Calculated properties

Crystal & Space group & Case & Method & Remark & Result \\
\hline
gas-phase dissociative electron attachment e⁻ + 2-C5F8 → C2F5 + CF3CC⁻ & - & parent molecule: octafluoro-2-pentyne & r²SCAN-D4//ωB97X-D3(BJ) & not checked against measurements & thermochemical threshold energy at 0 K 1.06 eV \\
bare Ru(0001) versus methylated amorphous SiO₂ (SiOCH model) with 2.8 Si-CH₃ per nm² and 1.4 OH per nm² & - & initial uptake of tricarbonyl(trimethylenemethane)ruthenium after the inhibitor benzaldehyde (100 Pa; a full layer wherever it stays), precursor at 10 Pa & transition-state theory on rev-vdW-DF2//r²SCAN+rVV10 (no better than guessing on published processes) & this method missed its lab check on sticking probabilities; first steps on ideal surfaces, not a film's selectivity; one patch of a glass that a learned potential made; the slab may have a lower form; this approach missed its lab check on selectivity; uptake on Ru(0001) may be too high; uptake on SiOCH is rough & log10 of the uptake rate on Ru(0001) over that on SiOCH (150 °C) -7.8 \\
gas-phase reaction GeMe3(OAc) → GeMe3 + OAc & - & - & ωB97M(2)//PBE0-D3(BJ) & not checked against measurements & bond dissociation enthalpy at 298 K 439.4 kJ/mol \\
single H atom trapped in an O vacancy in low-density amorphous InGaZnO₄ (5.24 g cm⁻³) & - & charge +1, with H bonded to In at 1.80 Å, In at 2.22 Å, and 2.63 Å from the nearest O & r²SCAN & a learned potential made the glass; this method's wavenumbers just missed their lab check & highest harmonic wavenumber of H 1511 cm-1; Bader charge of H -0.46 e \\
theta-aluminum(III) oxide & - & Hᵢ-V_O associate, charge -1, at a 3-fold site of O, Cs symmetry, local vibrational mode: the 3rd highest of 3, a bend or wag of H across its bonds to Al and Al & HSE06 at r²SCAN's lattice & - & harmonic wavenumber 1165 cm-1 \\
amorphous In-Ga-Zn-O (In:Ga:Zn = 1:3:2) & - & O atom (neighbours Ga at 1.89 Å (which has 3 O), Zn at 1.98 Å (4 O), Zn at 2.06 Å (5 O), Zn at 2.08 Å (5 O); 2.72 Å from the defect) at an O vacancy (charge 0; the missing O was bonded to 3 Ga; nearest metals Ga at 1.4 Å, Ga at 1.6 Å, Ga at 3.3 Å, Zn at 3.3 Å and Zn at 3.3 Å), 1 eV broadening, energy scale calibrated to ZnO's measured peak & r²SCAN with a full core hole & not checked against measurements; a learned potential made the glass & peak cross-section of the O K-edge absorption (1st of 3 peaks) 0.81 Mb; peak cross-section of the O K-edge absorption (2nd of 3 peaks) 0.87 Mb; peak cross-section of the O K-edge absorption (3rd of 3 peaks) 0.95 Mb \\
tetragonal PbTiO₃(001) thin film (space group P4mm) with platinum (001) top and bottom electrodes shorted together & - & 17 cation planes thick, ending in TiO2, fcc Pt strained to fit the film, abrupt single-domain model, with Sn in place of all the outermost cations at its top interface & r²SCAN+rVV10 & not checked against measurements; carriers spilled into the film in r2SCAN+rVV10, so barriers and fields reflect a pinned band edge, not the interface; such voltages were far off in lab checks, mostly with the wrong sign & built-in voltage (top electron barrier minus bottom, at zero displacement field) 0.67 V \\
amorphous In-Ga-Zn oxide (In:Ga:Zn = 3:1:2) & - & In atom (bonded to 6 O; 2.72 Å from the defect) at interstitial H (charge +1; as a hydroxyl; nearest metals Zn at 2.5 Å, In at 2.7 Å, Ga at 2.8 Å, Ga at 3.0 Å and In at 3.1 Å) & r²SCAN & such values missed their lab check, which had only other elements; a learned potential made the glass; the structure isn't a minimum in HSE06 & quadrupole coupling C_Q of ¹¹⁵In 159 MHz; field-gradient asymmetry η 0.68 \\
bare Pt(111) surface & - & reaction aniline → NHPh* + H* (by N-H scission), 1.07 nm² cell & r²SCAN+rVV10 & its electronic state is in doubt & N-H distance at the transition state (a bond that the reaction breaks) 1.55 Å; lower bound on the transition state's imaginary frequency 854 cm-1; zero-point correction to the transition-state energy (relative to the separated reactants) -0.20 eV \\
gas-phase abstraction reaction of H atoms with Ga(C₂H₅)₃ to give Ga(C₂H₄)(C₂H₅)₂ and H₂ & - & - & r²SCAN-D4//ωB97X-D3(BJ) & - & reaction enthalpy at 298 K -74.7 kJ/mol \\
the gas-phase dissociative electron attachment e⁻ + nBuOH → CH2CH2OH⁻ + C2H5 & - & parent molecule: 1-butanol & ωB97M-V//ωB97X-D3(BJ) & not checked against measurements & thermochemical threshold energy at 0 K 3.09 eV \\
Si (elemental silicon) & - & Oᵢ-Hᵢ associate, charge 0, spin 1/2, about Cs symmetry, nucleus: Si with 4 Si at 2.34 to 2.36 Å, 5.67 Å from the atom with the most spin & PBEsol on HSE06 geometries & this charge is never the stable one; probably depends on the cell's size; the isotropic part lacks core polarization & isotropic ²⁹Si hyperfine coupling a -24.4 MHz; axial ²⁹Si hyperfine coupling b (A∥ = a + 2b) -0.29 MHz \\
bare TiSi₂ (001) substrate (C54 phase) & - & Cl atom (bonded to Si) of intact adsorbed SiHCl3, coverage 0.64 per nm² & r²SCAN on r²SCAN+rVV10 geometries & the thin slab distorts; the surface is metastable, as it has a lower form; at best metastable, as a reacted form is lower & Bader charge of Cl (ground state) -0.73 e \\
amorphous In-Ga-Zn oxide (In:Ga:Zn = 2:2:1) & - & In atom (bonded to 6 O; 3.87 Å from the defect) at interstitial H (charge -1; as H on metal; nearest metals In at 1.8 Å, In at 2.0 Å, Ga at 2.8 Å, In at 3.1 Å and Zn at 3.2 Å) & LAK on r²SCAN geometries & such values missed their lab check, which had only other elements; a learned potential made the glass; usually not the lowest form at this charge & quadrupole coupling C_Q of ¹¹⁵In 262 MHz \\
non-crystalline Ta₂O₅ with 4.7 surface OH groups per square nanometer & - & reaction O-H* + HfCp(OMe)3 → O-Hf(OMe)3* + CpH (HfCp(OMe)3 = (cyclopentadienyl)trimethoxohafnium), 1.27 nm² cell & ωB97M-V//r²SCAN+rVV10 & r2SCAN+rVV10 missed its lab check on barriers; one patch of a glass that a learned potential made; the slab has a lower form & transition-state energy (relative to the separated reactants) -1.16 eV \\
InP (F-43m) with Ge on 1.56% of the P sites (3.1×10²⁰ cm⁻³) & - & periodic array of neutral dopants, at the undoped r2SCAN+rVV10 lattice, no spin-orbit coupling & LAK on r²SCAN geometries & not checked against measurements; its carriers are neither clearly free nor bound & magnetic moment per dopant 0.13 μB; magnetic moment on Ge 0.02 μB; magnetic moment on Ge's neighbors 0.01 μB \\
the gas-phase dissociative electron attachment e⁻ + SiMe2F → SiMe2 + F⁻ & - & - & B2GP-PLYP-D3(BJ)//ωB97X-D3(BJ) & not checked against measurements & thermochemical threshold energy at 0 K 2.20 eV \\
unsupported 5-cation-layer ZrO₂ (111) slab cleaved from the cubic Fm-3m phase & - & with 4 H2O taken up on each face per 45 Å² cell & r²SCAN on r²SCAN+rVV10 geometries & not checked against measurements; the film left that phase as it relaxed, and what it became depends on the search & excess energy per surface area (mean of both faces, relative to the crystal and free H2O at 0 K) -0.643 J/m²; energy relative to the bulk monoclinic (P21/c) phase and free H2O at 0 K -11.6 meV per cation \\
gaseous SiH3SiH2SiH2SiH2 & - & - & ωB97M-V//ωB97X-D3(BJ) & not checked against measurements & adiabatic electron affinity 2.16 eV \\
clean Si(001)-(2×1) & - & reaction NH3(g) → NH2* + H* (dissociative adsorption; NH2 goes to the Si atom and H to the Ge atom) at neighbouring atoms of two dimers in one row (bare Si and bare Ge), 2.36 nm² cell & r²SCAN+rVV10 & - & zero-point correction to the transition-state energy (relative to the separated reactants) -0.05 eV \\
α-quartz SiO2 & P3221 & Cr on Si's site, charge 0, spin 1, about C2 symmetry, nucleus: O with 1 Si at 1.62 Å and 1 Cr at 1.74 Å, 1.74 Å from the atom with the most spin, mean of 2 alike, the higher in isotropic coupling's size of 2 such & PBEsol on HSE06 geometries & - & isotropic ¹⁷O hyperfine coupling a 2.02 MHz; axial ¹⁷O hyperfine coupling b (A∥ = a + 2b) 2.90 MHz; quadrupole coupling eQVzz/h of ¹⁷O -3.95 MHz; net spin on the atom (in its Voronoi cell) 0.055 electrons \\
a 5-atom Ru cluster on bare rutile TiO2(110) & - & lowest flat-lying form & r²SCAN+rVV10 & depends on the slab's thickness & shortest Ru-Ru distance within the cluster 2.38 Å; shortest distance to a surface O atom 2.07 Å; net Bader charge on the cluster 1.20 e; net Hirshfeld spin moment on the cluster 1.7 μB; adhesion energy against the free cluster frozen in this shape (positive if bound) 7.69 eV \\
bare W(110) surface & - & methoxo(methyl)bis(methylcyclopentadienyl)hafnium adsorbed on a full inhibitor layer of trimethoxy(propyl)silane (bound by Si(nPr)(OMe)3 → SiC5H13O2* + CH2O* + ½ H2; 2.0 per nm²), 1.48 nm² cell, gas at 10 Pa & transition-state theory on r²SCAN+rVV10 & not checked against measurements; with estimated vibrations & log10 of the equilibrium fractional coverage by the intact molecule, ignoring reactions (250 °C) -5.0 \\
monoclinic HfO2 & P21/c & C on O's site, charge +4, on the O site with 3 Hf at 2.04 to 2.14 Å, atom: O with 1 C at 1.31 Å and 3 Hf at 2.22 to 2.59 Å, 1.3 Å from the defect & r²SCAN ΔSCF & such values missed their lab check & core-level O 1s binding-energy shift (relative to the same site in the perfect crystal) 4.04 eV; core-level O 1s binding-energy shift (relative to the mean over O's sites in the perfect crystal) 3.80 eV; initial-state part of the O 1s shift (relative to the same site in the perfect crystal) 3.70 eV; final-state (screening) part of the O 1s shift (relative to the same site in the perfect crystal) 0.34 eV \\